DFT results

When CdSn₅S₆ (Cmm2, #35) is calculated with r²SCAN (remark: doubtful: it includes the strain energy of another functional's geometry), the formation energy is -0.34 eV atom⁻¹.
We ran GGA-PBE on tungsten trisulfide (P6/mmm, #191) and found that its formation energy is -0.06 eV atom⁻¹.